r²SCAN gives an O atom (bonded to 2 In and 1 Ga; 2.61 Å from the defect) at an O vacancy (charge +2; the missing O was bonded to 2 In and 2 Ga; nearest metals In at 2.2 Å, Ga at 2.4 Å, In at 2.5 Å, Ga at 2.6 Å and Ga at 3.4 Å) in amorphous ternary oxide containing indium and gallium in a mole ratio of 3 to 1 (remark: such values missed their lab check; a learned potential made the glass; includes a lasting rearrangement of the glass) a quadrupole coupling C_Q of ¹⁷O of 4.10 MHz and a field-gradient asymmetry η of 0.52.
r²SCAN predicts that an O atom (bonded to 3 In and 1 Ga at 1.82 to 2.39 Å) in amorphous In-Ga oxide (In:Ga = 1:1) (defect-free, quenched sample 2) (remark: such values missed their lab check; a learned potential made the glass; the sign means little, as η is near 1) has a quadrupole coupling C_Q of ¹⁷O of -1.58 MHz and a field-gradient asymmetry η of 0.99.
r²SCAN predicts that an O atom (bonded to 1 In and 2 Ga; 3.77 Å from the defect) at interstitial H (charge +1; as a hydroxyl; nearest metals Zn at 2.4 Å, In at 2.5 Å, Zn at 2.6 Å, Ga at 3.3 Å and Ga at 3.7 Å) in amorphous InGaZnO4 of low density (4.75 g/cm³) (remark: such values missed their lab check; a learned potential made the glass) has a quadrupole coupling C_Q of ¹⁷O of 5.89 MHz and a field-gradient asymmetry η of 0.46.
HSE06 on r2SCAN geometries gives an O atom (bonded to 3 In; 3.34 Å from the defect) at an O vacancy (charge 0; the missing O was bonded to 1 In, 1 Ga and 2 Zn; nearest metals Zn at 1.6 Å, Zn at 1.7 Å, In at 2.1 Å, Ga at 2.9 Å and Ga at 3.7 Å) in amorphous oxide with a metal composition of In:Ga:Zn = 1:1:2 (remark: such values missed their lab check; a learned potential made the glass; includes a lasting rearrangement of the glass) a quadrupole coupling C_Q of ¹⁷O of 3.57 MHz.
HSE06 on r2SCAN geometries predicts that an O atom (bonded to 1 In and 3 Zn; 3.39 Å from the defect) at interstitial H (charge +1; as a hydroxyl; nearest metals Zn at 2.5 Å, In at 2.5 Å, Zn at 2.8 Å, In at 2.8 Å and Zn at 2.8 Å) in amorphous oxide with a metal composition of In:Ga:Zn = 1:3:6 (remark: such values missed their lab check; a learned potential made the glass) has a quadrupole coupling C_Q of ¹⁷O of -2.42 MHz.
r²SCAN gives an O atom (bonded to 1 In, 1 Ga and 1 Zn; 3.21 Å from the defect) (the higher in coupling of 2 such) at an O vacancy (charge +2; the missing O was bonded to 2 Ga and 1 Zn; nearest metals Ga at 2.3 Å, Zn at 2.7 Å, Ga at 3.2 Å, Ga at 3.4 Å and Zn at 3.5 Å) in amorphous In-Ga-Zn oxide (In:Ga:Zn = 1:3:2) (remark: such values missed their lab check; a learned potential made the glass) a quadrupole coupling C_Q of ¹⁷O of 6.38 MHz and a field-gradient asymmetry η of 0.33.
LAK on r2SCAN geometries gives an O atom (bonded to 1 In, 1 Ga and 2 Zn; 3.10 Å from the defect) at interstitial H (charge -1; as H on metal; nearest metals Zn at 1.6 Å, Zn at 1.9 Å, Zn at 2.1 Å, Zn at 2.3 Å and Zn at 3.0 Å) in amorphous oxide with a metal composition of In:Ga:Zn = 2:1:3 (remark: such values missed their lab check; a learned potential made the glass; usually not the lowest form at this charge) a quadrupole coupling C_Q of ¹⁷O of -1.15 MHz.
LAK on r2SCAN geometries gives an O atom (bonded to 2 In and 2 Zn; 2.80 Å from the defect) at an O vacancy holding one H (charge -1; as H on metal; the missing O was bonded to 1 In and 3 Zn; nearest metals Zn at 1.6 Å, Zn at 1.8 Å, In at 2.0 Å, Zn at 2.2 Å and Zn at 3.1 Å) in amorphous oxide with a metal composition of In:Ga:Zn = 5:1:6 (remark: such values missed their lab check; a learned potential made the glass; it may ionize in a larger cell; metals trap two of the electrons, and in HSE06 such forms are almost never as stable as charge +1) a quadrupole coupling C_Q of ¹⁷O of -2.98 MHz.
HSE06 on r2SCAN geometries gives an O atom (bonded to 4 Zn; 3.80 Å from the defect) at interstitial H (charge -1; as a hydroxyl; nearest metals Zn at 2.4 Å, Ga at 2.5 Å, Zn at 2.5 Å, Zn at 2.5 Å and Ga at 3.0 Å) in amorphous Ga-Zn oxide (Ga:Zn = 1:2) (remark: such values missed their lab check; a learned potential made the glass; metals trap two of the electrons, and in HSE06 such forms are almost never as stable as charge +1) a quadrupole coupling C_Q of ¹⁷O of 1.92 MHz.
r²SCAN gives an O atom (bonded to 2 In and 2 Ga; 2.43 Å from the defect) at interstitial H (charge -1; as H on metal; nearest metals In at 1.9 Å, In at 1.9 Å, Zn at 2.7 Å, In at 3.2 Å and In at 3.3 Å) in amorphous In-Ga-Zn oxide (In:Ga:Zn = 3:2:1) (remark: such values missed their lab check; a learned potential made the glass; usually not the lowest form at this charge) a quadrupole coupling C_Q of ¹⁷O of 3.84 MHz and a field-gradient asymmetry η of 0.58.
HSE06 on r2SCAN geometries gives an O atom (bonded to 2 In, 1 Ga and 1 Zn; 2.86 Å from the defect) at interstitial H (charge -1; as H on metal; nearest metals Ga at 1.8 Å, In at 2.1 Å, Zn at 2.6 Å, Zn at 2.7 Å and In at 3.0 Å) in amorphous oxide with a metal composition of In:Ga:Zn = 2:1:1 (remark: such values missed their lab check; a learned potential made the glass; usually not the lowest form at this charge) a quadrupole coupling C_Q of ¹⁷O of 3.00 MHz.
r²SCAN gives an O atom (bonded to 3 Zn; to 1 In and 3 Zn without the defect; 1.59 Å from the defect) at interstitial H (charge -1; as a hydroxyl; nearest metals In at 2.5 Å, Zn at 2.7 Å, Zn at 2.7 Å, Zn at 2.7 Å and Zn at 2.7 Å) in amorphous oxide with a metal composition of In:Ga:Zn = 1:1:4 (remark: such values missed their lab check; a learned potential made the glass; metals trap two of the electrons, and in HSE06 such forms are almost never as stable as charge +1; includes a lasting rearrangement of the glass) a quadrupole coupling C_Q of ¹⁷O of 2.84 MHz and a field-gradient asymmetry η of 0.51.
HSE06 on r2SCAN geometries predicts that an O atom (bonded to 2 Ga and 2 Zn; 3.70 Å from the defect) at interstitial H (charge -1; as a hydroxyl; nearest metals Ga at 2.4 Å, Ga at 2.4 Å, Ga at 2.5 Å, In at 2.7 Å and In at 2.9 Å) in amorphous oxide with a metal composition of In:Ga:Zn = 1:4:1 (remark: such values missed their lab check; a learned potential made the glass; metals trap two of the electrons, and in HSE06 such forms are almost never as stable as charge +1; includes a lasting rearrangement of the glass) has a quadrupole coupling C_Q of ¹⁷O of -2.47 MHz.
LAK on r2SCAN geometries gives an O atom (bonded to 3 In; 3.53 Å from the defect) at an O vacancy holding one H (charge -1; as H on metal; the missing O was bonded to 3 In; nearest metals Ga at 1.6 Å, In at 2.1 Å, In at 2.1 Å, In at 2.2 Å and In at 3.9 Å) in amorphous oxide with a metal composition of In:Ga:Zn = 10:1:1 (remark: such values missed their lab check; a learned potential made the glass; it may ionize in a larger cell; metals trap two of the electrons, and in HSE06 such forms are almost never as stable as charge +1) a quadrupole coupling C_Q of ¹⁷O of -4.14 MHz.
r²SCAN predicts that an O atom (bonded to 4 In; 2.65 Å from the defect) at interstitial H (charge +1; as a hydroxyl; nearest metals In at 2.5 Å, In at 2.7 Å, In at 2.8 Å, In at 2.8 Å and In at 2.9 Å) in amorphous ternary oxide containing indium and zinc in a mole ratio of 5 to 1 (remark: such values missed their lab check; a learned potential made the glass) has a quadrupole coupling C_Q of ¹⁷O of -1.82 MHz and a field-gradient asymmetry η of 0.39.
LAK on r2SCAN geometries predicts that an O atom (bonded to 4 In; 3.31 Å from the defect) at interstitial H (charge -1; as a hydroxyl; nearest metals Zn at 2.7 Å, In at 2.7 Å, In at 2.8 Å, Zn at 2.8 Å and In at 3.0 Å) in amorphous ternary oxide containing indium and zinc in a mole ratio of 1 to 1 (remark: such values missed their lab check; a learned potential made the glass; it may ionize in a larger cell; metals trap two of the electrons, and in HSE06 such forms are almost never as stable as charge +1; includes a lasting rearrangement of the glass) has a quadrupole coupling C_Q of ¹⁷O of 1.75 MHz.
r2SCAN with semicore states predicts that an O atom (bonded to 2 In, 1 Ga and 2 Zn at 1.97 to 2.60 Å) in amorphous oxide with a metal composition of In:Ga:Zn = 2:2:1 (defect-free, quenched sample 3) (remark: such values missed their lab check; a learned potential made the glass) has a quadrupole coupling C_Q of ¹⁷O of -2.45 MHz.
r²SCAN gives an O atom (bonded to 1 In, 1 Ga and 1 Zn; 3.29 Å from the defect) at an O vacancy holding two H (charge +2; as one H on metal and a hydroxyl; the missing O was bonded to 4 In; nearest metals In at 2.0 Å, In at 2.2 Å, In at 2.3 Å, In at 2.5 Å and Ga at 3.5 Å) in amorphous oxide with a metal composition of In:Ga:Zn = 3:1:2 (remark: such values missed their lab check; a learned potential made the glass; includes a lasting rearrangement of the glass) a quadrupole coupling C_Q of ¹⁷O of 5.00 MHz and a field-gradient asymmetry η of 0.48.
HSE06 on r2SCAN geometries gives an O atom (bonded to 1 In, 1 Ga and 1 Zn; 3.19 Å from the defect) at an O vacancy holding one H (charge +1; as H on metal; the missing O was bonded to 2 In and 1 Zn; nearest metals In at 2.0 Å, Zn at 2.1 Å, In at 2.1 Å, Ga at 3.5 Å and In at 3.5 Å) in amorphous oxide with a metal composition of In:Ga:Zn = 4:2:3 (remark: such values missed their lab check; a learned potential made the glass) a quadrupole coupling C_Q of ¹⁷O of 4.31 MHz.
r²SCAN predicts that an O atom (bonded to 3 Ga; 3.98 Å from the defect) at an O vacancy holding two H (charge 0; as two H on metals; the missing O was bonded to 4 Ga; nearest metals Ga at 1.8 Å, Ga at 2.1 Å, Ga at 2.2 Å, Ga at 2.3 Å and Ga at 3.2 Å) in Ga2O3 with an amorphous structure (remark: such values missed their lab check; a learned potential made the glass) has a quadrupole coupling C_Q of ¹⁷O of 5.43 MHz and a field-gradient asymmetry η of 0.52.
r2SCAN with semicore states predicts that an O atom (bonded to 2 In and 2 Zn at 1.93 to 2.24 Å) in amorphous In-Ga-Zn oxide (In:Ga:Zn = 5:1:3) (defect-free, quenched sample 3) (remark: such values missed their lab check; a learned potential made the glass) has a quadrupole coupling C_Q of ¹⁷O of -2.78 MHz.
HSE06 on r2SCAN geometries gives an O atom (bonded to 4 Zn; 2.77 Å from the defect) at interstitial H (charge -1; as a hydroxyl; nearest metals Zn at 2.4 Å, Zn at 2.5 Å, Zn at 2.5 Å, Zn at 2.6 Å and Zn at 2.7 Å) in amorphous ternary oxide containing indium and zinc in a mole ratio of 1 to 5 (remark: such values missed their lab check; a learned potential made the glass; metals trap two of the electrons, and in HSE06 such forms are almost never as stable as charge +1; includes a lasting rearrangement of the glass) a quadrupole coupling C_Q of ¹⁷O of 1.94 MHz.
HSE06 on r2SCAN geometries gives an O atom (bonded to 4 In; 2.96 Å from the defect) at interstitial H (charge +1; as a hydroxyl; nearest metals In at 2.4 Å, In at 2.4 Å, In at 2.8 Å, In at 2.9 Å and In at 3.3 Å) in amorphous In2O3 (remark: such values missed their lab check; a learned potential made the glass) a quadrupole coupling C_Q of ¹⁷O of 4.58 MHz.
LAK on r2SCAN geometries gives an O atom (bonded to 2 Ga and 1 Zn at 1.87 to 2.08 Å) (the lower in coupling of 2 such) in amorphous ternary oxide containing gallium and zinc in a mole ratio of 2 to 1 (defect-free, quenched sample 1) (remark: such values missed their lab check; a learned potential made the glass) a quadrupole coupling C_Q of ¹⁷O of 3.52 MHz.
LAK on r2SCAN geometries predicts that an O atom (bonded to 3 In and 1 Zn; 3.36 Å from the defect) at an O vacancy holding one H (charge -1; as H on metal; the missing O was bonded to 3 In and 1 Zn; nearest metals Zn at 1.8 Å, In at 1.8 Å, In at 2.2 Å, Zn at 2.9 Å and In at 3.2 Å) in amorphous ternary oxide containing indium and zinc in a mole ratio of 2 to 1 (remark: such values missed their lab check; a learned potential made the glass; it may ionize in a larger cell; metals trap two of the electrons, and in HSE06 such forms are almost never as stable as charge +1) has a quadrupole coupling C_Q of ¹⁷O of 3.47 MHz.